Simulation summary

Compound & Space group & Case & Method & Remark & Result \\
\hline
Ir/α-quartz SiO$_{2}$(0001) (single adatom, bare siloxane-terminated surface) & - & - & transition-state theory on rev-vdW-DF2 with r²SCAN+rVV10's prefactor & the same calculation in r2SCAN+rVV10 missed its lab check on barriers & adatom hop rate per path along the easy diffusion direction at 25 °C 1.1e-06 s⁻¹; adatom hop rate per path along the easy diffusion direction at 100 °C 0.0065 s⁻¹; adatom hop rate per path along the easy diffusion direction at 250 °C 130 s⁻¹; adatom hop rate per path along the easy diffusion direction at 400 °C 32000 s⁻¹ \\
monoclinic HfO$_{2}$ (-111) surface after fluorination (18.3 × 10¹⁴ F atoms/cm²) & - & C atom (bonded to O and 2 C) of intact adsorbed acetone, coverage 0.76 per nm² & PBEsol ΔSCF on r²SCAN+rVV10 geometries & its lab check passed, but had no case like this; the surface is metastable, as it has a lower form; a bond of the surface opens; less sure, as electrons probably drifted into a level that the hole pulls down & C 1s core-level binding energy (CLBE, from the surface's pre-adsorption vacuum level, aligned to one measured peak) 294.89 eV \\
alpha-Al$_{2}$O$_{3}$ & R-3c, no. 167 & point defect Os$_{\mathrm{Al}}$, charge +1, spin 1, about C1 symmetry, nucleus: Al with 6 O at 1.85 to 1.97 Å, 3.3 Å from the atom with the most spin & PBEsol on HSE06 geometries & not fully relaxed; the isotropic part lacks core polarization & ²⁷Al isotropic hyperfine coupling constant 9.73 MHz; b(²⁷Al) = (A$_{∥}$ − A$_{iso}$)/2 1.20 MHz \\
the reaction CH3CH(CH3)CH3* → CH3CH(CH2)CH3* + H* on Al/Cu-terminated η2-CuAl(001) (axes b < c < a) & - & - & RPBE//rev-vdW-DF2 & the reactant is unbound in this method, so this means little & transition-state energy relative to the adsorbed reactant 1.64 eV \\
beta-Si$_{3}$N$_{4}$ & P6$_{3}$/m, no. 176 & B$_{\mathrm{Si}}$–C$_{\mathrm{Si}}$, net spin 2 μB at charge +1 and 1 μB at charge 0, in a metastable form at charge 0 & hybrid DFT (HSE06) & - & charge-state transition level (+1/0) referenced to the VBM 0.86 eV; charge-state transition level (+1/0) under the CBM 4.91 eV \\
bilayer of a-HfO$_{2}$ on top of a-InGaZn$_{4}$O$_{7}$ & - & O atom (bonded to 1 H at 0.98 Å, 1 Ga at 1.99 Å and 1 In at 2.20 Å; bonded to the added H; 5.3 Å into the amorphous InGaZn4O7 from the interface) at Al on Zn's site with added H (charge +2; 3.6 Å into the amorphous InGaZn4O7 from the interface) in a stack & HSE06 ΔSCF & atoms' shifts narrowly missed their lab check; one small model of the interface & XPS binding-energy shift of O 1s from the same atom's defect-free value 2.43 eV \\
zinc-blende ZnS(110) surface with one H$_{2}$S for every top-layer Zn, a third of them dissociated into SH and H & - & C atom (in C5H16NSi, which has no bond to the surface; bonded to 3 H and N; one of 2 alike) of reacted SiMe3(NMe2) (turned into C5H16NSi (with H from the slab, with no bond to the surface)), coverage 0.82 per nm² & HSE06 ΔSCF on r²SCAN+rVV10 geometries & not checked against measurements; the surface is metastable, as it has a lower form; other products may be lower & XPS chemical shift of C 1s with respect to C bonded to 3 H and one N in gaseous (dimethylamino)trimethylsilane 0.61 eV \\
H-covered Ge(001)-2×1 & - & reaction SiH3CH3(g) + H* → SiH2CH3* + H2(g) (exchange with a surface group; the two bonds swap partners) at a surface Sn atom next to Ge, 2.56 nm² cell & r²SCAN+rVV10 & - & TS distance between the Si and Sn atoms that become bonded 3.25 Å; d(H–H) at the TS (bond formed) 0.88 Å; TS bond length of the Si–H bond that is cleaved 1.76 Å; TS bond length of the Sn–H bond that is cleaved 2.32 Å; lower limit of the transition-state imaginary frequency 713 cm⁻¹ \\